Computed values

With PBEsol, we obtain for Al5CuNi2 (space group #6) a volume of 13.2 Å³/atom.
With HSE12, we obtain for Sc3MgO (space group #221) a bulk modulus of 93 GPa.
Calculations on Mg4GeS2O3 (space group Cm) with r2SCAN yield a volume of 15.2 Å³/atom.
With PET-OMAD-S+D3(BJ) (machine-learned potential), we obtain for B1 MgSe (+1.5% biaxial strain parallel to (110)) an energy relative to the unstrained cell of 3.899 meV/atom and a mean in-plane stress, positive in tension of 2.086 GPa.